2H-AlN, barium-for-aluminum substitution by DD-RSH-CAM (remark: this method missed its lab check on levels) -> emission linewidth at 300 K for electron capture by the 0 charge state 0.62 eV
gas-phase ion-pair dissociation e⁻ + CoClBr → CoBr⁺ + Cl⁻ + e⁻ by B2GP-PLYP-D3(BJ)//ωB97X-D3(BJ) (remark: not checked against measurements) -> thermochemical reaction threshold ΔE(0 K) 9.18 eV